Formula	Symmetry	Case	Theory	Calculated band gap [eV]
Ga7N3As3Sb	R3m	-	DFT-LDA	0.0
CsLaNb2O7	P4/mmm	uniaxial strain ∥ [100]: -2%	RPBE	1.5
Cu2IrGa	Fm-3m	P = 15 GPa	GGA-PBE	0.0
AlBP2	P-4m2	-	PW91	0.7